Calculated properties

compound; space group; system; method; result
TiNiSb; F-43m; Pt substituting for Ni, 1 in 8; LDA; density of states within about 0.4 eV of the Fermi level 1.322 states/eV per atom
La2W2O9; No. 2; K dopant on a W site (KW) (5-fold site), 1 in 4; r2SCAN+D3(BJ); "calculated widest gap near the Fermi level 1.219 eV; calculated gap between filled and empty levels 1.042 eV"
GeSi8C; No. 160; Pb dopant on a Si site (PbSi) (site 1 of 8), 1 in 32; HSE06; substitution energy 1.99 eV
Ba2Pt6GaAs; R-3m; (11-20) surface, 13.4 Å film; PET-OMat-S (machine-learned potential); surface energy 0.77 J/m2